Simulation summary

The N-Ta pair (N$_{\mathrm{O}}$–Ta$_{\mathrm{Hf}}$) in monoclinic hafnium(IV) oxide (on the O site with 3 Hf neighbours at a mean 2.08 Å, net spin 1 μB at charge +3 and 0 μB at charge +2, in a metastable form at charge +2) was studied in HISS (remark: one charge is never the lowest (negative U); the pair isn't bound at some charges; such barriers missed their lab check, and real ones can be far lower), where its classical capture barrier from the configuration-coordinate curves (electron capture at charge +3) equals 1.76 eV and its Marcus capture barrier (electron capture at charge +3) equals 1.40 eV.